Calculated properties

At the r2SCAN+rVV10 level, the antipolar Pbca phase of Hf0.5Zr0.5O2 with Al substituted on 6.25% of the cation sites and 1.56% of the O sites vacant for charge compensation (lattice-matched to the polar phase's (001) plane under -3% biaxial strain, own minimum-energy orientation, cation disorder from a single Hf15Zr15Al2O63 SQS) shows a CN_eff(O) of 3.3 and a mean O bond length of 2.111 angstrom.
According to r2SCAN+rVV10, polar orthorhombic (Pca21) Hf0.5Zr0.5O2 with Si on 6.25% of the cation sites (clamped to the polar phase's (111) plane at -1% biaxial strain, in its own lowest orientation, one quasi-random Hf15Zr15Si2O64 cell) has a CN_eff(O) of 3.1 and a mean O bond length of 2.081 angstrom.
According to r2SCAN+rVV10, Hf0.5Zr0.5O2 (Pca2₁) doped with Ge at 18.8% of the cation sublattice (no applied stress, one SQS realization with cell contents Hf13Zr13Ge6O64) (remark: the polar phase is strongly distorted) has a CN_eff(O) of 2.9 and a mean O bond length of 2.053 angstrom.
At the r2SCAN+rVV10 level, tetragonal (P42/nmc) HfO2 with La on 6.25% of the cation sites, Si on 3.12% of the cation sites and compensating vacancies on 1.56% of the O sites (stress-free, one quasi-random Hf29La2SiO63 cell) (remark: the tetragonal cell is distorted, and is tetragonal only on average) shows a CN_eff(O) of 3.2 and a mean O bond length of 2.111 angstrom.